## monoclinic KS$_{4}$SiY [P2$_{1}$]
r2SCAN meta-GGA results
refractive indices for light polarised (at θ = 2° from z and φ = 0° from x): 1.897
refractive indices for light polarised (along b): 2.108
refractive indices for light polarised (at θ = 88° from z and φ = 180° from x): 2.161

## rhombohedral Ag$_{3}$Bi$_{3}$S$_{8}$Ti [R$\bar{3}$m], electrons
HSE06 with spin–orbit coupling results
highest power factor over relaxation time (300 K): 15 ×10¹⁰ W/(m K² s)
highest power factor over relaxation time (600 K): 31 ×10¹⁰ W/(m K² s)
highest power factor over relaxation time (900 K): 39 ×10¹⁰ W/(m K² s)